Calculated properties

compound  case  theory  remark  activation energy from the adsorbed state [eV]  energy of the transition state above the separated reactants [eV]  overall activation energy, largest rise from any state to a later one, with desorption included [eV]
α-cristobalite SiO$_{2}$(101) terminated by 4.9 non-geminal single silanol groups per nm²  reaction O-SbCl2* + H2O → O-SbCl(OH)* + HCl (co-reactant's ligand exchange; following O-H* + SbCl3 → O-SbCl2* + HCl; the grafted Sb is bonded to one O of the surface), 1.63 nm² simulation cell  ωB97M-V//r2SCAN+rVV10 with a CCSD(T) cluster correction  r2SCAN+rVV10 missed its lab check on barriers; a barrierless path may exist; the products lie above the transition state; the saddle covers only part of the step  0.84  0.14  1.13